Q: What does rev-vdW-DF2 give for trigonal elemental selenium (+4.5% axial strain in the [11-20] direction)?
A: The electron effective mass is 0.13 m₀.

Task: estimate the MVS result for Zr2HfS4Se2 in Cm, no. 8 (remark: doubtful).
Answer: electron effective mass 0.66 m₀